Crystal; Symmetry; Case; Functional; Remark; Result
strontium subnitride; R-3m; -; MACE-MPA-0 (machine-learned potential); -; ΔHf -0.59 eV atom⁻¹
rock-salt BaSe; Fm-3m; -1.5% uniaxial strain along [110], other dimensions held; DFT (PBEsol); doubtful; electron effective mass 0.39 m0